| Crystal | Case | Functional | Remark | Mean size of the quadrupole coupling C_Q of ¹⁷O (over all) [MHz] | Mean size of the quadrupole coupling C_Q of ¹⁷O (over the 63 bonded to 3 metals) [MHz] | Mean size of the quadrupole coupling C_Q of ¹⁷O (over the 32 bonded to 4 metals) [MHz] |
|---|---|---|---|---|---|---|
| low-density a-InGaZnO4 (ρ = 5.24 g/cm³) | 96 O atoms, non-defective cell, melt-quench realization 3 | r2SCAN | such values missed their lab check; a learned potential made the glass | 4.03 | 4.71 | 2.66 |